[r²SCAN+rVV10] short-circuited Mo(110)/HfO2(001)/Mo(110) capacitor with a polar Pca2_1 film, 8 cation planes thick, bcc Mo strained to fit the film, abrupt single-domain model, polarization counted from cubic fluorite, at the interface that the polarization points toward (remark: not checked against measurements): interplanar distance from the film's interfacial cation layer to the nearest electrode plane = 2.58 Å, corrugation of the electrode plane nearest the film = 0.38 Å, net Bader charge on the half of the electrode adjacent to the interface = -0.24 e/nm², mean Bader charge q_Bader of the film's outermost O = -1.26 e, Δz_max of the film's O beyond its outermost cations = 0.85 Å